DFT results

C2LaNi in Amm2, cell setting with a < b < c | r²SCAN + Boltzmann transport with electron-phonon scattering (remark: this method missed its lab check on Hall coefficients for a constant mean free path; so anisotropic that a polycrystal's value can lie far from the mean; the phonons aren't converged) | 295 K ordinary Hall coeff. (low field, B along a, − for electrons, + for holes) 11.6 ×10⁻¹⁰ m³/C | ordinary low-field Hall coefficient RH for B ∥ b at 295 K (negative for electrons) -0.760 ×10⁻¹⁰ m³/C | ordinary Hall coefficient R0 in the low-field limit (T = 295 K, H ∥ c, negative for electrons) -0.240 ×10⁻¹⁰ m³/C | ordinary Hall coefficient R0 in the weak-field limit at 295 K, averaged over directions (negative for electron-like carriers) 3.53 ×10⁻¹⁰ m³/C | lattice-scattering-limited Hall mobility at 295 K based on averages over directions 3.9 cm²/(V s)